First-principles data

| crystal | system | theory | remark | in-plane infrared intensity Ix + Iy per cell [km/mol] |
|---|---|---|---|---|
| otherwise bare Si(001)-2×1 | band of the Si-H stretch of SiH bonded to Ge and two Si (one mode per cell) at the reacting site after the step SiH2* → SiH* + H* (bridging neighbouring atoms of two dimers in one row (Si and Ge)), A_cell = 2.4 nm² | PBEsol | not checked against measurements; the product may have lower forms; rough, from few k-points | 270 |
| a-SiO2 (4.1 OH/nm²) | band of the Si-O stretch of OH bonded to Si (mixed with the bend of OH bonded to Si; motion of the slab's own bonds; the highest in wavenumber of 3 such; one mode per cell) at the reacting site after the step O-SiHCl2* + H2O → O-SiHCl(OH)* + HCl (earlier: SiHCl3 binds at O-H and loses Cl as HCl), A_cell = 1.5 nm² | PBEsol | not checked against measurements; one small patch, and a learned potential made the glass; the product may have lower forms; rough, from few k-points | 110 |